First-principles data

Q: What does DFT (r2SCAN) give for hexagonal Zn$_{15}$Ga [P-6m2]?
A: The ω$_{p}$ (E ∥ a) is 7.3 eV and the Drude plasma energy ħω_p in the c direction is 9.2 eV.

Q: What does DFT (PBEsol) give for monoclinic Rh$_{2}$Ga$_{9}$ [Pc]?
A: The unscreened plasma energy ħω_pl is 3.1 eV, the root-mean-square Fermi velocity is 0.50 ×10⁶ m/s, the Fermi-level density of states g(E$_{F}$) summed over spin is 0.24 per eV per atom, the electron-phonon coupling strength is 0.53, the electron-phonon coupling parameter for transport is 0.54 and the phonon energy at which the cumulative transport electron-phonon coupling reaches half its total is 11 meV.

Task: estimate the DFT (r2SCAN) result for tetragonal Ru$_{4}$RhAl$_{5}$ [P4/mmm].
Answer: ω$_{p}$ (E ∥ a) 7.0 eV and Drude plasma energy ħω_p in the c direction 5.6 eV

Q: What does DFT (r2SCAN) give for hexagonal Hf$_{4}$AlSnC$_{2}$ [P-6m2]?
A: The ω$_{p}$ (E ∥ a) is 4.7 eV and the Drude plasma energy ħω_p in the c direction is 3.2 eV.